When H at an interstitial site in CdBeTe2 (space group I-42d, No. 122) is calculated with DD-RSH-CAM, the ε(1+/1-) − E_v is 1.14 eV and the E_c − ε(1+/1-) is 1.87 eV.

When the (001) surface plane of CsGaTe2 (space group C2/c, No. 15) (outermost layer 2 Te, subsurface Cs) is calculated with r²SCAN+rVV10, the isotropic surface stress f (tensile positive) is 0.1 N/m.

When Si incorporated on the Zr sublattice neighboring Y incorporated on the Zr sublattice in monoclinic ZrO2 (space group P21/c, No. 14) is calculated with DFT-HSE06 (remark: the host may rearrange around Si_Zr–Y_Zr(+1); shallow levels aren't counted), the highest charge state in which the defect is stable is 1 e.

When the (10-10) surface plane of DyZn5 (space group P6/mmm, No. 191) (outermost layer DyZn, subsurface Zn) is calculated with DFT-r2SCAN, the WF is 3.63 eV.

We ran DFT-HSE06 on substitutional Ge neighboring the Si self-interstitial in Si-I and found that its metastable ε(2+/1+) − E_v is 0.72 eV, its metastable E_c − ε(2+/1+) is 0.42 eV, its metastable ε(1+/0) − E_v is 0.53 eV and its metastable E_c − ε(1+/0) is 0.62 eV.

When the (100) surface of KCuO2 (space group Cmcm) (ending in KCuO2 over KCuO2) is calculated with DFT-r2SCAN, the occupied surface-state energy referenced to the valence band top is 0.58 eV and the isotropic surface stress f (tensile positive) is -0.2 N/m.

When the (0001) surface of hexagonal Ge2Sb2Te5 (space group P-3m1) (ending in Te over Ge) is calculated with r²SCAN+rVV10, the surface energy per unit area is 0.15 J m-2.

When CaMn8S16 (space group P-3m1) is calculated with r²SCAN+rVV10, the E_exf is 25.4 meV Å⁻², the exfoliation energy per atom is 41 meV/atom, the Fermi-level DOS of the isolated layer is 0.43 per eV per atom and the work function W of the 2D sheet is 5.57 eV.

We ran DFT-r2SCAN on the (100) surface plane of V2MnRu (space group P4/mmm, No. 123) (outermost layer 2 V, subsurface MnRu and, on the other side, outermost layer MnRu, subsurface 2 V) and found that its average surface energy is 2.53 J m-2 and its half the trace of the mean surface stress tensor (tensile positive) is 2.0 N/m.

We ran DFT-HSE06 on a random alloy of V1.25Al0.75O3 (space group C2/c) and found that its calculated band-gap energy is 2.47 eV.

We ran DFT-r2SCAN on the (001) surface plane of Y2Ni2Sn (space group Immm, No. 71) (outermost layer Y, subsurface Ni2Sn) and found that its WF is 2.33 eV.

We ran DFT-HSE06 on Br incorporated on the S sublattice in α-YSF and found that its ε(1+/0) − E_v is 2.26 eV and its E_c − ε(1+/0) is 0.02 eV.

We ran DFT-r2SCAN on the (112) surface of TbPS4 (space group I41/acd) (ending in S over half a plane of S and S, from the bulk band edges) (remark: 4f levels left out) and found that its electron affinity χ is 4.19 eV.

When a self-trapped electron in LiScO2 (space group I41/amd, No. 141) is calculated with DFT-r2SCAN, the self-trapping energy E_ST is 0.19 eV, the energy level below the conduction band minimum is 1.10 eV and the energy cost of the lattice distortion is 0.91 eV.

When N and O on each other's sites in C4H8N2O3 (space group P21/c, No. 14) (charge: 0) is calculated with r²SCAN+rVV10, the site-exchange energy for two neighboring atoms is 1.40 eV.

We ran r²SCAN+rVV10 with HSE06 band edges on Tb incorporated on the Ag sublattice in Ag2Ga2Te3Se (space group C2, No. 5) (remark: further charges may be stable; 4f levels left out) and found that its ε(2+/0) − E_v is 0.96 eV and its E_c − ε(2+/0) is 0.30 eV.

When CrO(PO4) (space group P4/n, No. 85) is calculated with r²SCAN+U+rVV10, the nearest-neighbour bond length d(P–O) is 1.53 Å and the nearest-neighbour bond length d(Cr–O) is 1.54 Å.

When a Te-site vacancy in AuAlTe2 (space group P42/m, No. 84) (growth conditions most conducive to defect formation) is calculated with r²SCAN+rVV10 with HSE06 band edges (remark: further charges may be stable), the formation energy in the +1 charge state with the Fermi level at the valence band maximum is 0.93 eV and the formation energy in the 0 charge state with the Fermi level at the valence band maximum is 0.95 eV.

We ran DFT-r2SCAN on the (0001) surface of Hf5Al2C3 (space group R-3m) (ending in Hf over C and, on the other side, ending in Al over Hf and C) and found that its average surface energy is 2.10 J m-2 and its half the trace of the mean surface stress tensor (tensile positive) is 2.6 N/m.

When Cd vacancy in CdSiP2 (space group I-42d) is calculated with DFT-HSE06 (remark: further charges may be stable), the no-phonon line energy for electron trapping by the defect in charge state -1 is 1.35 eV, the d_FC (electron capture, initial charge state -1) is 0.30 eV, the average phonon energy ⟨ħω⟩ for electron trapping at a defect of charge -1 is 36 meV, the Huang–Rhys factor S (lower bound, electron capture, q = -1) is 8.3, the classical activation energy for non-radiative electron capture by a centre of charge -1 is 0.93 eV and the PL peak position for radiative electron capture by the -1 charge state is 1.05 eV.

When In on Cd's site in Cd2ZnSe2S (space group Cmc21) is calculated with DFT-HSE06, the ε(1+/0) − E_v is 2.00 eV and the E_c − ε(1+/0) is 0.02 eV.

We ran r²SCAN with HSE06 band edges on Pr on Mg's site in MgS (space group F-43m) (remark: further charges may be stable) and found that its emission linewidth at room temperature for hole capture by the 0 charge state is 0.43 eV.

When the (10-10) surface plane of Y3CoAlS7 (space group P63, No. 173) (outermost layer half a layer of Co, subsurface S, S, S, Y, Y, S, AlS, Y, S, S, S, S, Y, AlS, S, Y, Y, S, S, S and 2 Co) is calculated with DFT-r2SCAN, the calculated E_gap at the surface is 0.35 eV.

When the (110) surface plane of anti-bixbyite Mg3N2 (outermost layer Mg2N, subsurface Mg2N2, from the bulk band edges) is calculated with DFT-r2SCAN, the electron affinity χ is 2.34 eV.